crystal; space group; theory; calculated band gap [eV]; observed
SrCaLaSbO6; Pc; HSE06; 5.7; -
Yb3B5O12; #53; HSE06; 4.4; -
Tl2BaCeF8; #47; r2SCAN; 1.1; -
Fr2LuAgBr6; #225; HSE06; 4.3; -
ReTe2; #2; HSE06; 0.9; -
C15H15N3O5S; #2; HSE06; 4.7; -
rock-salt EuTe; -; HSE06; 0.8; optical gap = 2.0 eV (300 K, absorption edge, Eu 4f to 5d)
C14H13N3O3S; #4; HSE06; 4.4; -
Suzuki-type Li6CoCl8; -; HSE06; 4.4; -
Na2ZnP2O7; P42/mnm; HSE06; 6.1; -
FeRhIrZn; #216; r2SCAN; 0.0; -
PtAuBi6; R-3; r2SCAN+rVV10; 0.0; -
Cs4HF3; #221; HSE06; 3.8; -
Nowotny–Juza LiCdAs; -; HSE06; 0.7; -
Na2LiAlH6; #225; GW (G0W0@r2SCAN); 5.5; -
SrZr2F11; #72; r2SCAN; 0.0; -
WMo2Br12; P-31m; HSE06; 1.3; -
Hf2NbSe6; C2/m; HSE06; 0.0; -
CuV6O15; #1; HSE06; 0.9; -
KBeGaBr4; #11; HSE06; 4.6; -
KCe(NH2)4; #15; r2SCAN; 0.6; -
Pb2As2O7; #12; HSE06; 3.6; -
OsOBr2; #71; HSE06; 1.7; -
K2Sc(CO3)(PO4); #11; HSE06; 6.5; -
BiFe2PaO8; #119; HSE06; 0.4; -
Ni8GeAs2; C2/m; r2SCAN; 0.0; -
CrTeCl; #156; HSE06; 1.0; -
SrCaNF; #160; GW (G0W0@r2SCAN); 3.2; -
CoNi4Rh2Ir; #10; HSE06; 0.0; -
C10H10N2S6; P-1; HSE06; 1.3; -
Ca2AcPaP4; P2/m; HSE06; 0.7; -
GeVO4; I41md; GW (G0W0@r2SCAN); 1.7; -